First-principles data

At the r²SCAN ΔSCF on r²SCAN+rVV10 geometries level, a Ru atom (in O3Ru; bonded to 3 O, and to Al of the surface) of reacted RuO4 (split into O3Ru (on Al) and O (on Al)) on pristine Al(111) (coverage 0.91 × 10¹⁴ cm⁻²) (remark: not checked against measurements; other products may be lower; less sure for a transition metal in a compound) shows a core-level Ru 3d5/2 binding-energy shift (relative to Ru bonded to 4 O in gaseous RuO4, after adding the adsorbate-free surface's work function) of -11.05 eV, an initial-state part of the Ru 3d5/2 shift (relative to Ru bonded to 4 O in gaseous RuO4, after adding the adsorbate-free surface's work function) of -6.74 eV and a final-state (screening) part of the Ru 3d5/2 shift (relative to Ru bonded to 4 O in gaseous RuO4, after adding the adsorbate-free surface's work function) of -4.31 eV.